DFT results

- SnAl5Sr3Ba2 (P-6m2, No. 187), cadmium atom occupying an aluminum lattice site (3-fold site), substitution level 1/20: HSE12s (remark: doubtful) N(E) within ~0.4 eV of EF 0.306 states/eV per atom
- Al2Fe (P4/mmm, No. 123): SCAN+rVV10 N(E) within ~0.4 eV of EF 0.393 states/eV per atom, spin polarization around the Fermi energy -4.80 %, largest single-site spin moment (m_max) 1.535 Bohr magnetons
- Pt2AgSn4 (R-3m), neutral Ag-on-Pt antisite, 28-atom cell: DFT (r2SCAN) N(E) within ~0.4 eV of EF 0.346 states/eV per atom
- NiAu7 (Fm-3m), In substituting for Au (next to 10 Au and 2 Ni), 1 in 28: DFT (r2SCAN) N(E) within ~0.4 eV of EF 0.398 states/eV per atom
- MoW6Ta (P4/mmm, No. 123): DFT-PBEsol N(E) within ~0.4 eV of EF 0.425 states/eV per atom
- W2MoAl (P42/mmc): hybrid DFT (HSE06) N(E) within ~0.4 eV of EF 0.334 states/eV per atom
- NiPt6Mg5 (Immm, No. 71), neutral vacant magnesium site (site 3 of 3), calculated in a cell of 36 atoms: DFT (r2SCAN) N(E) within ~0.4 eV of EF 0.506 states/eV per atom
- MnMgP (P4/nmm, No. 129): DFT (LDA) N(E) within ~0.4 eV of EF 0.570 states/eV per atom, spin polarization around the Fermi energy -5.41 %, largest single-site spin moment (m_max) 1.904 Bohr magnetons
- Cu2Ag3 (I4/mmm, No. 139), nickel atom occupying a copper lattice site, substitution level 1/10: HISS N(E) within ~0.4 eV of EF 0.209 states/eV per atom
- Ni3Si (trinickel silicide) (P63/mmc, No. 194), iron atom occupying a nickel lattice site, substitution level 1/18: SOGGA11 N(E) within ~0.4 eV of EF 0.838 states/eV per atom, spin polarization around the Fermi energy -13.20 %, total magnetization of the cell 2.93 Bohr magnetons, largest single-site spin moment (m_max) 2.109 Bohr magnetons
- Ga2Zn3Sr (P6/mmm, No. 191), neutral zinc antisite on the gallium site, calculated in a cell of 36 atoms: DFT (r2SCAN) N(E) within ~0.4 eV of EF 0.296 states/eV per atom
- LaRhSn2 (C2/m), Ba substituting for La (14-fold site), 1 in 8: hybrid DFT (HSE06) N(E) within ~0.4 eV of EF 0.377 states/eV per atom
- Zn9Ag2Ca (C2/m, No. 12), neutral vacant zinc site (site 2 of 3), calculated in a cell of 36 atoms: r2SCAN+D3(BJ) N(E) within ~0.4 eV of EF 0.264 states/eV per atom
- Pd3RhTe6 (R3, No. 146), neutral vacant tellurium site (site 1 of 2), calculated in a cell of 30 atoms: TM N(E) within ~0.4 eV of EF 0.561 states/eV per atom
- RhNb3 (P4/mmm, No. 123), tungsten atom occupying a niobium lattice site (next to 8 Nb), substitution level 1/24: hybrid DFT (HSE06) N(E) within ~0.4 eV of EF 0.644 states/eV per atom
- NbTiSe (P4/nmm, No. 129), tellurium atom occupying a selenium lattice site, substitution level 1/8: GFN1-xTB (tight binding) N(E) within ~0.4 eV of EF 2.576 states/eV per atom
- In7As3Sb4 (C2/m), Sn substituting for In (next to 1 As and 5 Sb), 1 in 21: DFT (r2SCAN) N(E) within ~0.4 eV of EF 0.482 states/eV per atom
- GaNiMgSr (R3m, No. 160): rev-vdW-DF2 N(E) within ~0.4 eV of EF 0.653 states/eV per atom
- TlLu3C (Pm-3m, No. 221), lanthanum atom occupying a lutetium lattice site, substitution level 1/24: DFT-PBEsol N(E) within ~0.4 eV of EF 0.301 states/eV per atom
- Ga6Cu6Zr (Immm, No. 71), manganese atom occupying a copper lattice site (site 1 of 2), 16.7% Mn-doped: hybrid DFT (HSE06) N(E) within ~0.4 eV of EF 0.240 states/eV per atom, spin polarization around the Fermi energy -14.82 %, total magnetization of the cell 4.106 Bohr magnetons, largest single-site spin moment (m_max) 3.987 Bohr magnetons
- Mo2C (dimolybdenum carbide) (Pbcn, No. 60): BLYP N(E) within ~0.4 eV of EF 0.592 states/eV per atom
- AlPd6Mo (P4/mmm, No. 123), lead atom occupying an aluminum lattice site, substitution level 1/4: DFT-PBEsol N(E) within ~0.4 eV of EF 0.701 states/eV per atom, spin polarization around the Fermi energy 13.44 %, total magnetization of the cell 2.601 Bohr magnetons, largest single-site spin moment (m_max) 0.534 Bohr magnetons
- Pd5YTe (P4/mmm, No. 123): PBEsol+SOC N(E) within ~0.4 eV of EF 0.360 states/eV per atom
- Pd15CuIn4 (P4/mmm): DFT-PBEsol N(E) within ~0.4 eV of EF 0.800 states/eV per atom
- A15 PtCr3, tin atom occupying a platinum lattice site, 12.5% Sn-doped: r2SCAN+SOC N(E) within ~0.4 eV of EF 1.194 states/eV per atom
- MgRh3Zn2O8 (R-3m), neutral O vacancy (next to 1 Mg, 2 Rh and 1 Zn), 28-atom cell: SG4 N(E) within ~0.4 eV of EF 0.541 states/eV per atom
- In2Rh (P4/mmm, No. 123), ruthenium atom occupying a rhodium lattice site, substitution level 1/8: hybrid DFT (HSE06) N(E) within ~0.4 eV of EF 0.389 states/eV per atom
- ZnPt4Ca2Si3 (P-4m2, No. 115), neutral calcium antisite on the zinc site, calculated in a cell of 40 atoms: DFT-PBEsol N(E) within ~0.4 eV of EF 0.506 states/eV per atom
- Al2Rh3Ir3 (Pmmm, No. 47): LAK N(E) within ~0.4 eV of EF 0.834 states/eV per atom
- Ru (ruthenium) (Fm-3m, No. 225): DFT (r2SCAN) N(E) within ~0.4 eV of EF 1.018 states/eV per atom
- Ga4InAu3Ba2 (P-4m2, No. 115): hybrid DFT (HSE06) N(E) within ~0.4 eV of EF 0.422 states/eV per atom
- Bi2SnIn2 (C2/m, No. 12), cadmium atom occupying an indium lattice site (2-fold site), substitution level 1/12: optB88-vdW (remark: doubtful) N(E) within ~0.4 eV of EF 0.453 states/eV per atom